Computed values

With RPBE//rev-vdW-DF2, we obtain for the reaction cyclo[C(CH2)CHCHCHCH]* → cyclo[C(CH)CHCHCHCH]* + H* on Ir(100) (remark: not checked against measurements) a reaction energy (each species adsorbed separately) of 0.24 eV. With RPBE//rev-vdW-DF2, we obtain for the reaction Al(CH3CH(CH2)CH3)2(dmap)* → Al(CH3CH(CH2)CH3)2* + dmap* on Al/Cu-terminated η2-CuAl(001) (axes b < c < a) (dmap: 1-dimethylamino-2-propoxide) (remark: this method puts whole depositions too far uphill) a reaction energy (each species adsorbed separately) of 0.22 eV. Calculations on CH₃CH₂C* → CH₃CHC* + H* on Rh(100) with RPBE//rev-vdW-DF2 (remark: not checked against measurements) yield a reaction energy (each species adsorbed separately) of 0.20 eV. With r²SCAN+rVV10, we obtain for the reaction Si-N + HBr → Si-Br + H-N of one molecule with one Si-N bond in silicon-rich amorphous SiN:H network in which H makes up 13% of the atoms (Si₅₂N₅₆H₁₆ cell) (mean of representative bonds, n = 3) (remark: this method missed its lab check on reaction energies; the glass is a bond-switching model; many such bonds gave no path; at some sites the attacked bond doesn't fully break) a reaction energy (from the free gas and the empty glass, negative if favourable) of 0.14 eV. With RPBE//r²SCAN+rVV10, we obtain for the reaction O-Mn(C5H5)* + H2O + H2O → O-Mn(OH)* + CpH + H2O (co-reactant's ligand exchange; following O-H* + MnCp2 → O-Mn(C5H5)* + CpH; the grafted Mn is bonded to one O and one OH of the surface) on low-cristobalite SiO₂(101) with 4.9 single silanol groups per square nanometre (surface supercell of 1.63 nm²) (remark: not checked against measurements; a second program differs on some of this step's energies; the reference surface isn't in its lowest form; the reference surface relaxed to a lower form) a reaction energy (from the separated reactants to the separated products) of -0.08 eV, a reaction energy (from the separated reactants to the adsorbed products, before desorption) of -0.52 eV and a desorption energy of both gaseous products of 0.45 eV. Calculations on CH₃CH(CH₂)CH₃ group transfer from adsorbed Al(CH₃CH(CH₂)CH₃)Cl₂ to the Al-terminated Ni₂Al₃(101̄1) surface leaving adsorbed AlCl₂ with optB88-vdW//rev-vdW-DF2 (remark: this method puts whole depositions too far uphill) yield a reaction energy (each species adsorbed separately) of 0.29 eV. With rev-vdW-DF2//r²SCAN+rVV10, we obtain for the etch step (*Ge)GeF3 + H2O(g) → *GeH + GeF3(OH)(g) (H2O breaking the last Ge-Ge back bond; once the site has reacted with 2 F2) on Ge(100)-(2×1), with one F on each dimer atom (1.28 nm² cell) (remark: not checked against measurements; may include the relief of strain in an etched pit; other bonds change too) a reaction energy (from the separated reactants to the separated products) of 0.54 eV, a reaction energy (from the separated reactants to the adsorbed products, before desorption) of -0.05 eV and a desorption energy of the gaseous product of 0.59 eV. Calculations on the ligand transfer F* + PCl3 → Cl* + PFCl2, which hands Cl to a top Hf atom (originally bonded to 5 F and 3 O) on fluorinated monoclinic HfO2(-111), with 18.3 F per nm² (1.31 nm² cell) with RPBE//r²SCAN+rVV10 (remark: not checked against measurements; other bonds change too; the product has a lower form; the starting site has a lower form; the surface is metastable, as it has a lower form) yield a reaction energy (from the separated reactants to the separated products) of 1.35 eV and a desorption energy of the gaseous product of -0.17 eV. Calculations on the reaction Co(tmeda)Cl2* → Co(CH3N(CH2)CH2CH2N(CH3)CH3)Cl2* + H* on Co/Si-terminated CoSi2(110) (tmeda: tetramethylethylenediamine) with optB88-vdW//rev-vdW-DF2 (remark: this method puts whole depositions too far uphill) yield a reaction energy (each species adsorbed separately) of -0.40 eV. With r²SCAN+rVV10, we obtain for the reaction Si-O + H2S → Si-SH + H-O of one molecule with one Si-O bond in amorphous SiO₂ with one OH group per six Si atoms (Si₃₆O₇₅H₆ model) (one site picked for a low-lying product, d(Si–O) = 1.61 Å, ∠Si–O–Si = 141°, attacked Si bound to 4 O, leaving O to 2 Si) (remark: this method missed its lab check on reaction energies; the glass is a bond-switching model) a reaction energy (from the free gas and the empty glass, negative if favourable) of 0.14 eV. With RPBE//r²SCAN+rVV10, we obtain for the reaction H(g) + CH3* → CH4(g) (abstraction by a radical) at a surface Si atom on 3C-SiC(001)-2×1, otherwise covered with H (neighbouring Si atom carrying H, lateral cell area 1.52 nm²) (remark: not checked against measurements) a reaction energy (from the separated reactants to the separated products) of -1.66 eV, a reaction energy (from the separated reactants to the adsorbed products, before desorption) of -1.61 eV and a desorption energy of the gaseous product of -0.04 eV. With RPBE//rev-vdW-DF2, we obtain for the reaction CH3CH(CH3)NH* → CH3CH(CH3)N* + H* on Al-terminated NiAl(100) (remark: not checked against measurements) a reaction energy (each species adsorbed separately) of 0.34 eV.